Simulation summary

rock-salt scandium nitride(110) surface (space group Fm-3m), 11.1 Å film
functional: PBE+D2
density of states within about 0.2 eV of the Fermi level: 0.056 states/eV per atom

SiGe (space group Pmm2), Ge-site As (AsGe) (site 3 of 4), 1 in 12
functional: PET-OMAD-S (machine-learned potential)
substitution energy: 0.4 eV

Sc2InGaN4 (space group P21/m), (010) surface, 6.3 Å film
functional: DFT-PBEsol
surface energy: 2.0 J/m2

GeSi3 (space group R3m), neutral Si vacancy (VSi) (site 3 of 6), 32-atom cell, Si-rich
functional: PET-MAD-S 1.6 (machine-learned potential)
remark: doubtful: the cell, or its vacuum, may be too small for this result
formation energy: 3.3 eV